First-principles data

When NiTe2O5 [Pnma, #62] (gap: HSE06, wavelength: 278, period: 112, width: 34, height: 168) is calculated with r2SCAN+U with the gap of HSE06, with independent particles, the refractive index n of the film at 278 nm is 2.69 and the imaginary part of the film's refractive index at 278 nm is 0.44.